First-principles data

[HSE06 hybrid DFT] monoclinic Y2Pt6Si (C2/m), (100)-oriented surface, t_film = 9.3 Å (remark: doubtful: it includes the strain energy of another functional's geometry): γ_surf = 1.69 J m⁻²
[r2SCAN meta-GGA] trigonal Cd2HgTe3 (P3m1): cell parameter a = 4.642 Å, c lattice constant = 22.71 Å
[DD-RSH-CAM] Ga6Al2P3As5 (Pm), neutral P-on-As antisite (site 2 of 5), 32-atom cell: calculated largest energy gap near the Fermi level = 1.942 eV, calculated energy separation between the highest filled and lowest empty states = 1.942 eV
[r2SCAN meta-GGA] orthorhombic Mg2CuNiGe2 (Ibam), (010)-oriented surface, t_film = 12.3 Å: mean distance to the closest neighbouring atom = 2.527 Å, z_max − z_min of the slab's atomic positions = 9.845 Å, minimum distance between any two atoms = 2.412 Å
[r2SCAN meta-GGA] MoGeSi (P4/nmm), (101) surface, 12.4 Å film: mean distance to the closest neighbouring atom = 2.527 Å, z_max − z_min of the slab's atomic positions = 11.12 Å, minimum distance between any two atoms = 2.427 Å
[HSEsol+SOC] HfTiNbN3 (P3m1), (11-20) surface, 7.7 Å film (remark: doubtful: it includes the strain energy of another functional's geometry): γ_surf = 2.78 J m⁻²
[DFT (PBEsol)] tetragonal Cs2TcBr4I2 (I4/mmm): formation energy from the elements = -1.08 eV/atom
[DFT (PBEsol)] Au3Zn5Cu3 (Cm): formation energy from the elements = -0.17 eV/atom
[optB86b-vdW] K4Mg4As2BiSb (I4mm) (remark: doubtful): reciprocal of the direction-averaged inverse hole effective mass = 0.531 mₑ
[r2SCAN meta-GGA] Mn2HfWO8 (Cmmm), (010) surface, 7.0 Å film (remark: not the ground state): conduction band minimum below the vacuum level = 5.56 eV
[PET-OMat-S+D3(BJ) (machine-learned potential)] rhombohedral Nb2W2O11 (R-3m) (remark: without LO-TO splitting): maximum zone-center phonon frequency (no LO-TO splitting) = 1000 cm^-1
[r2SCAN meta-GGA] SbVO4 (I41md), neutral O vacancy (next to 2 Sb and 1 V), 24-atom cell: mean radial displacement of the defect's first coordination shell (positive outward) = -0.036 Å, max. displacement of host atoms = 0.200 Å